r2SCAN gives magnesium tantalate (MgTa2O6) (No. 31) (remark: signs depend on the cell's orientation) an electrons' part of the Pockels coefficient (r33) of -1.95 pm/V, an electrons' part of the Pockels coefficient (r42) of -0.13 pm/V, an electrons' part of the Pockels coefficient (r23) of -0.12 pm/V, an electrons' part of the Pockels coefficient (r51) of 0.22 pm/V and an electrons' part of the Pockels coefficient (r13) of 0.21 pm/V.
HSE06 + spin-orbit coupling gives mobile electrons in AuK3Ge4 (No. 59) a Seebeck coefficient at 900 K (doping 1e+18 per cm³) of -607 μV/K, a Seebeck coefficient at 900 K (doping 1e+19 per cm³) of -459 μV/K, a Seebeck coefficient at 900 K (doping 1e+20 per cm³) of -266 μV/K and a Seebeck coefficient at 900 K (doping 1e+21 per cm³) of -96 μV/K.
r2SCAN+rVV10 gives NbS2Br2 (No. 2) (300 K) a cubic forces at classical thermal displacements percent of harmonic of 15, a four phonon percent of heat carrying phonons scattering of 5 and a tunnelling percent of conductivity of 2.
r2SCAN+rVV10 predicts that La2CaSe4 (No. 10) (600 K) has a lattice thermal conductivity within one 100 nm grain (a) of 1.2 W/(m K), a lattice thermal conductivity within one 100 nm grain (b) of 1.6 W/(m K) and a lattice thermal conductivity within one 100 nm grain (c) of 0.92 W/(m K).
HSE06 gives low-pressure magnesium boron nitride an electronic permittivity of 3.71, a refractive index of 1.93, a birefringence of 0.213, a reflectance below the gap of 0.100 and an electronic polarisability of 9.81 Å³ per formula unit.
r2SCAN predicts that full-Heusler TiRu2Ge (remark: without LO-TO splitting) has a top optical phonon of 251 cm-1.
r2SCAN predicts that WZrMgO6 (No. 102) has a vibrational free energy (50 K) of 70 meV/atom, a vibrational free energy (100 K) of 69 meV/atom, a vibrational free energy (200 K) of 61 meV/atom, a vibrational free energy (298 K) of 45 meV/atom, a vibrational free energy (600 K) of -36 meV/atom and a vibrational free energy (1000 K) of -200 meV/atom.
r2SCAN predicts that C4H12BKO12Sr (No. 1) (remark: signs depend on the cell's orientation) has a second-harmonic coefficient (d12) of 0.10 pm/V, a second-harmonic coefficient (d33) of 0.07 pm/V, a second-harmonic coefficient (d16) of -0.03 pm/V and a second-harmonic coefficient (d11) of 0.01 pm/V.
r2SCAN + spin-orbit coupling gives electrons in Sr2Nb2O7 (C2/m) a Seebeck coefficient at 900 K (doping 1e+18 per cm³) of -787 μV/K, a Seebeck coefficient at 900 K (doping 1e+19 per cm³) of -589 μV/K, a Seebeck coefficient at 900 K (doping 1e+20 per cm³) of -390 μV/K and a Seebeck coefficient at 900 K (doping 1e+21 per cm³) of -186 μV/K.
r2SCAN gives molybdenum(VI) oxide (MoO3) (No. 173) a strongest Raman line of 801 cm-1, a strongest Raman line percent of area of 25, a strongest Raman line efficiency of 3400 ×10⁻⁹ per cm per sr, a total Raman efficiency of 14000 ×10⁻⁹ per cm per sr and a mean electronic permittivity of 5.64. Experiment gives MoO3 (Pnma) an electronic permittivity of 5.31.
r2SCAN gives chalcopyrite copper gallium disulfide a mean phonon frequency (Cu) of 119 cm-1, a mean phonon frequency (Ga) of 181 cm-1 and a mean phonon frequency (S) of 285 cm-1.
r2SCAN predicts that zinc-blende indium(III) nitride (600 K) has a frequency below which heat is carried (50%) of 95 cm-1 and a frequency below which heat is carried (90%) of 165 cm-1.
r2SCAN + spin-orbit coupling predicts that electrons in PrPdP (P63/mmc) (remark: The undoped crystal's own electrons and holes change the coefficient by 10 μV/K or more up to 10²¹ per cm³ at 300 K, up to 10²¹ at 600 K and up to 10²¹ at 900 K, and the second set's often at heavier doping and lower temperature too. Those values hang on the overlap, and on giving electrons and holes the same relaxation time. r2SCAN can close a real gap. In the DFT code and without spin-orbit coupling, HSE06 gives these bands no gap) has a highest power factor over relaxation time (300 K) of 0.61 ×10¹⁰ W/(m K² s), a highest power factor over relaxation time (600 K) of 2.5 ×10¹⁰ W/(m K² s) and a highest power factor over relaxation time (900 K) of 5.0 ×10¹⁰ W/(m K² s).
r2SCAN+U predicts that Ni2SrO4 (No. 11) has an isochoric specific heat at 298 K of 0.498 J/(g K).
r2SCAN gives SrCdB2O5 (C2/c) (at 600 K) a frequency below which heat is carried in 100 nm grains (50%) of 49 cm-1 and a frequency below which heat is carried in 100 nm grains (90%) of 152 cm-1.
r2SCAN+rVV10 predicts that UCuCsS3 (No. 63) has an energy of formation of -1.51 eV/atom.
r2SCAN+rVV10 predicts that Cu2SnTe3 (Imm2) (remark: without LO-TO splitting) has a top optical phonon of 189 cm-1.
r2SCAN gives strontium zinc oxysulfide (SrZnOS) (No. 36) (300 K) a frequency below which heat is carried (50%) of 58 cm-1 and a frequency below which heat is carried (90%) of 130 cm-1.
r2SCAN gives SnPtPr (No. 62) a superconducting gap without 4f moments of 0.11 meV, a London penetration depth without 4f moments of 71 nm, a coherence length without 4f moments of 580 nm, a Sommerfeld coefficient with phonon enhancement of 5.7 mJ/(K² mol of formula units), a states of both spins at Fermi level of 0.54 per eV per atom and a plasma energy of 3.4 eV.
r2SCAN+rVV10 gives ZnDyCsSe3 (No. 63) (600 K) a lattice thermal conductivity within one 100 nm grain (a) of 1.1 W/(m K), a lattice thermal conductivity within one 100 nm grain (b) of 0.30 W/(m K) and a lattice thermal conductivity within one 100 nm grain (c) of 0.66 W/(m K).
r2SCAN predicts that SnNd2S5 (No. 55) (600 K) has a frequency below which heat is carried in 100 nm grains (50%) of 70 cm-1 and a frequency below which heat is carried in 100 nm grains (90%) of 149 cm-1.
r2SCAN + spin-orbit coupling predicts that electrons in Cu2Sb (P4/nmm) (remark: The undoped crystal's own electrons and holes change the coefficient by 10 μV/K or more up to 10²¹ per cm³ at 300 K, up to 10²¹ at 600 K and up to 10²¹ at 900 K, and the second set's often at heavier doping and lower temperature too. Those values, of which some even have their sign reversed, hang on the overlap, and on giving electrons and holes the same relaxation time. r2SCAN can close a real gap) has a Seebeck coefficient at 600 K (doping 1e+18 per cm³) of 3 μV/K, a Seebeck coefficient at 600 K (doping 1e+19 per cm³) of 3 μV/K, a Seebeck coefficient at 600 K (doping 1e+20 per cm³) of 3 μV/K and a Seebeck coefficient at 600 K (doping 1e+21 per cm³) of 4 μV/K.
r2SCAN gives Rh4ZrY3 (No. 123) a superconducting temperature at other mu star (0.10) of 0.00 K and a superconducting temperature at other mu star (0.16) of 0.00 K.
r2SCAN predicts that zinc gallate (ZnGa2O4) (No. 74) has a rms displacement along one axis at 0 K (Zn) of 0.040 Å, a rms displacement along one axis at 0 K (Ga) of 0.035 Å and a rms displacement along one axis at 0 K (O) of 0.051 Å.